Computed values

DFT (r2SCAN) run on hexagonal Os3Th7 in P63mc finished: net magnetization = 0.00 μB per atom
r2SCAN+rVV10 run on tetragonal AgInTe2 in P-4m2 finished: calculated VBM–CBM gap = 0.24 eV [lab value: AgInTe2 (chalcopyrite, I-42d): band gap 0.96 eV]
DFT (r2SCAN) run on orthorhombic Cu3Mg in Pmmn, (100)-oriented surface finished: workfunction = 4.33 eV
DFT (r2SCAN) run on rhombohedral C4HfNb2Sc in R3m finished: formation energy = -0.78 eV per atom
rev-vdW-DF2 run on trigonal GaInTe in P3m1 finished: volumetric mass density = 6.07 g/cc, decomposition energy (negative if stable) = 38 meV per atom, density of states at the Fermi energy = 0.24 per eV per atom
r2SCAN+rVV10 run on orthorhombic Ca3Cu2O5 in Immm finished: formation energy = -2.31 eV per atom
r2SCAN+rVV10 run on CdNb2O6 in Pbcn finished: net magnetization = 0.00 μB per atom
hybrid DFT (HSE06) run on Pb8ZrTi7O24 in Pm-3m finished: net magnetization = 0.00 μB per atom
r2SCAN+rVV10 run on orthorhombic AlGe2La2 in Immm, (121)-oriented surface finished: workfunction = 3.15 eV
DFT (r2SCAN) run on thiogallate-type Al2CdS4, point defect Va_Al^0 finished: total magnetic moment change ΔM upon vacancy formation = 1 Bohr magnetons
DFT (r2SCAN) run on orthorhombic AlZn2Zr2 in Cmmm, (010)-oriented surface finished: E_surf = 1.81 J m-2
DFT (r2SCAN) run on Ti2CuN in Cmcm finished: compression modulus = 182 GPa